Computed values

[RPBE] low quartz (silica), (0001) surface plane, 9.2 Å film: electron affinity = 4.51 eV; vs measured: SiO2 (phase not stated): electron affinity 0.9 eV
[DFT-PBE] wurtzite CdO [P63mc], (10-10) surface, 15.5 Å film: electron affinity = 5.22 eV
[DFT-PBE] HfZrO4 [P21], (100) surface, 15.1 Å film: electron affinity = 3.67 eV
[PBE+D3(BJ)] CdBiO2Cl [P21/m], isolated sheet, 1 layer: electron affinity = 3.72 eV
[DFT-PBEsol] Al2GaP2As(010) [Imm2], 11.7 Å film: electron affinity = 4.36 eV
[DFT-PBEsol] wurtzite magnesium telluride(11-20), 13.7 Å film: electron affinity = 3.33 eV
[DFT-PBE] zincblende indium bismuthide(110), 7.3 Å film: electron affinity = 4.08 eV
[WC] AlBN2(11-20) [P3m1], 4.3 Å film: electron affinity = 3.09 eV
[DFT (LDA)] YAlN2(11-20) [R-3m], 8.0 Å film: electron affinity = 2.68 eV
[DFT-r2SCAN] In2Ga3As4Sb(11-20) [R3m], 6.3 Å film: electron affinity = 4.54 eV
[DFT-PBEsol] Li2TaNbO6(11-20) [R-3], 7.7 Å film: electron affinity = 4.20 eV
[DFT-r2SCAN] SnSiGe2(110) [I-42d], 4.2 Å film, hydrogen-capped: electron affinity = 2.90 eV
[DFT (LDA)] Ga2Al3AsSb4(100) [Imm2], 6.5 Å film: electron affinity = 4.83 eV
[DFT-PBE] GaAlN2(11-20) [P3m1], 4.8 Å film: electron affinity = 3.92 eV
[DFT-PBEsol] wurtzite mercury telluride(10-10) [P63mc], 16.0 Å film: electron affinity = 4.62 eV; vs measured: HgTe (F-43m): electron affinity 5.5 eV
[PBE+D3] gallium telluride (GaTe), neutral Te antisite on the Ga site (site 3 of 3) in a sheet, 36-atom cell (remark: doubtful): electron affinity = 4.31 eV
[DFT-PBEsol] SnCSi(11-20) [P3m1], 7.3 Å film: electron affinity = 4.58 eV
[DFT-r2SCAN] BeHgZnTe3 [Cm], (010) surface, 4.3 Å film: electron affinity = 3.41 eV
[DFT-PBE] Mg3SSeTe(11-20) [P3m1], 6.4 Å film: electron affinity = 3.29 eV
[optB86b-vdW] beta-GaSe [P63/mmc], sheet, 2 layers: electron affinity = 4.08 eV; vs measured: GaSe (phase not stated): electron affinity 3.35 eV
[DFT-PBEsol] LaRhO3 [Pnma], (001) surface, 5.4 Å film: electron affinity = 4.21 eV
[PBE+D3(BJ)] Mo3S4Se2 [Cm], isolated sheet, 2 layers (remark: doubtful): electron affinity = 4.81 eV
[PBE+D3(BJ)] W2MoS6 [Cm], sheet, 3 layers (remark: doubtful): electron affinity = 4.01 eV
[DFT-r2SCAN] chalcopyrite NaPN2(110) [I-42d], 8.8 Å film: electron affinity = 2.09 eV
[DFT (LDA)] ScSbSeTe2 [R3m], isolated sheet, 1 layer (remark: doubtful): electron affinity = 3.57 eV
[HSE06@PBE] rhombohedral tungsten disulfide, isolated sheet, 1 layer (remark: doubtful: the step to a band edge, which was taken from another method's bands, may not hold here): electron affinity = 3.34 eV
[DFT-HSE06] GeBiSbTe4 [R3m], isolated sheet, 2 layers (remark: doubtful): electron affinity = 4.12 eV
[DFT-PBE] GeTe [Pnma], (001) surface, 4.3 Å film: electron affinity = 3.95 eV; vs measured: GeTe (R3m): electron affinity 4.2 eV (2e+20 carriers per cm³, from Al-Al2O3-GeTe junction, tunnelling)
[DFT-PBE] cadmium sulfide (CdS) [P63/mmc], (11-20) surface plane, 3.8 Å film: electron affinity = 4.41 eV; vs measured: CdS (P63mc): electron affinity 4.5 eV
[DFT-PBE] zincblende indium phosphide(110) [F-43m], 10.4 Å film: electron affinity = 4.13 eV; vs measured: electron affinity 4.38 eV (single crystal, (110) face, photoelectric threshold minus gap)
[revPBE] CsRbI2(11-20) [R-3m], 8.1 Å film: electron affinity = 0.96 eV
[revPBE+D3(BJ)] PbSnO2 [P4/nmm], isolated sheet, 1 layer (remark: doubtful): electron affinity = 1.41 eV